Simulation summary

When BaAu3Ga in I4mm is calculated with optB86b-vdW (remark: doubtful: it includes the strain energy of another functional's geometry), the energy of formation is -0.58 eV per atom.
We ran PET-OMAD-S (machine-learned potential) on Li4SrAs2 in R-3m and found that its energy of formation is -0.87 eV per atom.
When Ag3LiS2 in R-3m is calculated with GGA-PBEsol, the energy of formation is -0.26 eV per atom.
We ran revTPSS on NbOsSb in F-43m and found that its energy of formation is -0.21 eV per atom.
We ran RPA@r2SCAN on AlSbSiS in P3m1 and found that its energy of formation is -0.49 eV per atom.
When La6FeRuBi2 in R3m is calculated with GGA-PBEsol, the energy of formation is -0.48 eV per atom.
We ran HSE06 on In2B2NSb3 in P3m1 and found that its energy of formation is 0.30 eV per atom.
We ran PET-OMat-S (machine-learned potential) on LaTiNiAs2 in I-4m2 and found that its energy of formation is -0.93 eV per atom.
When ZrZn2Sb in I-4m2 is calculated with HSE06 (remark: doubtful: it includes the strain energy of another functional's geometry), the energy of formation is -0.38 eV per atom.
When BaZn4La in F-43m is calculated with GGA-PBEsol, the energy of formation is -0.17 eV per atom.
We ran MACE-MPA-0 (machine-learned potential) on C49 HfGe2 and found that its energy of formation is -0.50 eV per atom.
When La2Ru2GeSi in P4mm is calculated with LDA, the energy of formation is -0.74 eV per atom.
When V4CrFe3 in C2 is calculated with HSE06, the energy of formation is 0.47 eV per atom.
We ran SOGGA11 on ScAsSe in I4/mmm and found that its energy of formation is -1.35 eV per atom.
When TiRuAuPt in Pmmm is calculated with GGA-PBEsol, the energy of formation is -0.48 eV per atom.
We ran r²SCAN on Si4GePd3 in R3 and found that its energy of formation is -0.03 eV per atom.
We ran BEEF-vdW on Ni2Cu3Al2 in C2/m and found that its energy of formation is -0.31 eV per atom.
When CaLiP in P6_3/mmc is calculated with MACE-MPA-0 (machine-learned potential), the energy of formation is -1.01 eV per atom.
We ran r²SCAN on NaInSiF6 in P312 and found that its energy of formation is -3.02 eV per atom.
When SrLaAg2Pb2 in P-3m1 is calculated with GGA-PBEsol, the energy of formation is -0.46 eV per atom.
We ran LDA on Zn4SnSiO8 in I-4 (remark: doubtful: it includes the strain energy of another functional's geometry) and found that its energy of formation is -1.95 eV per atom.
We ran r2SCAN+D3(BJ)+SOC on W5Ag in Cmmm and found that its energy of formation is 0.48 eV per atom.
When Cr2Ru5Ir in I4/mmm is calculated with PET-OMat-S (machine-learned potential) (remark: not the ground state), the energy of formation is 0.04 eV per atom.
We ran LDA on BeInAlS4 in I-4 and found that its energy of formation is -0.99 eV per atom.
When SrAgBr6 in P-1 is calculated with GGA-PBEsol, the energy of formation is -1.03 eV per atom.
When GaNbO4 in I-4 is calculated with HSE06, the energy of formation is -2.45 eV per atom.
When MgSnPAs in Cc is calculated with r²SCAN, the energy of formation is -0.42 eV per atom.
When SrMgS2O8 in P-3m1 is calculated with HSE06, the energy of formation is -2.25 eV per atom.
We ran LDA on HfZrN2O in I4mm (remark: doubtful: it includes the strain energy of another functional's geometry) and found that its energy of formation is -2.45 eV per atom.
We ran SG4 on TaW5 in P-3m1 and found that its energy of formation is -0.07 eV per atom.
We ran GGA-PBEsol on CSiGe2 in Pmm2 and found that its energy of formation is 0.38 eV per atom.
When CaPb2Cl6 in C2/m is calculated with r²SCAN (remark: doubtful: it includes the strain energy of another functional's geometry), the energy of formation is -1.81 eV per atom.